DFT results

Au$_{15}$Pd$_{2}$Ba$_{2}$ [R$\bar{3}$m, no. 166] by DFT (r2SCAN) => enthalpy of formation -0.3 eV per atom
InZnLa$_{2}$ [P4/mmm, no. 123] by DFT (r2SCAN) => enthalpy of formation -0.5 eV per atom
MgCa$_{2}$H$_{6}$ [P$\bar{3}$m1, no. 164] by DFT (r2SCAN) => enthalpy of formation -0.5 eV per atom
SrYbCN$_{2}$Br$_{2}$ [Cm, no. 8] by DFT (r2SCAN) => enthalpy of formation -1.6 eV per atom
Sn$_{4}$Pd$_{3}$IrSc$_{2}$ [P$\bar{4}$m2, no. 115] by DFT (r2SCAN) => enthalpy of formation -0.5 eV per atom
WTaCa$_{2}$O$_{6}$ [R3, no. 146] by r2SCAN+U => enthalpy of formation -3.0 eV per atom
Ba8Bi5Sb [I-4] by r2SCAN+rVV10 => enthalpy of formation -1.2 eV per atom
La$_{3}$Sb$_{2}$Te [P$\bar{3}$m1, no. 164] by r2SCAN+rVV10 => enthalpy of formation -1.7 eV per atom
NdCeGeCl$_{2}$ [P3m1, no. 156] by r2SCAN+rVV10 => enthalpy of formation -1.9 eV per atom
K2MnSe3 [C2/c] by r2SCAN+rVV10 => enthalpy of formation -1.0 eV per atom
Zr$_{3}$GeSi [Cmmm, no. 65] by DFT (r2SCAN) => enthalpy of formation -0.9 eV per atom
CrCo2ZnC [P4/mmm] by DFT (r2SCAN) => enthalpy of formation 0.1 eV per atom
In$_{2}$PtPdSr [P4/nmm, no. 129] by DFT (r2SCAN) => enthalpy of formation -0.8 eV per atom
AuSrF$_{6}$ [P$\bar{1}$, no. 2] by DFT (r2SCAN) => enthalpy of formation -2.3 eV per atom
RbSeS$_{4}$ [P$\bar{1}$, no. 2] by r2SCAN+rVV10 => enthalpy of formation -0.4 eV per atom
Rb6ZnO4 [P63mc] by DFT (r2SCAN) => enthalpy of formation -1.2 eV per atom
C$_{18}$H$_{26}$MgN$_{8}$O$_{10}$S$_{2}$ [P$\bar{1}$, no. 2] by r2SCAN+rVV10 => enthalpy of formation -0.4 eV per atom
Ni$_{2}$CeSb$_{2}$ [P4/nmm, no. 129] by DFT (r2SCAN) => enthalpy of formation -0.7 eV per atom
V$_{6}$GeAs [Pm$\bar{3}$, no. 200] by DFT (r2SCAN) => enthalpy of formation -0.5 eV per atom
InAu$_{4}$Y$_{2}$Ca [R$\bar{3}$m, no. 166] by DFT (r2SCAN) => enthalpy of formation -0.8 eV per atom
MgTl$_{4}$Br$_{6}$ [P4/mnc, no. 128] by r2SCAN+rVV10 => enthalpy of formation -1.2 eV per atom
Ir$_{2}$NiCa$_{2}$ [Immm, no. 71] by DFT (r2SCAN) => enthalpy of formation -0.4 eV per atom
CuIrNi$_{2}$ [Cmmm, no. 65] by DFT (r2SCAN) => enthalpy of formation 0.0 eV per atom
Ga$_{3}$Au$_{2}$RhMg$_{3}$ [P$\bar{6}$2m, no. 189] by DFT (r2SCAN) => enthalpy of formation -0.5 eV per atom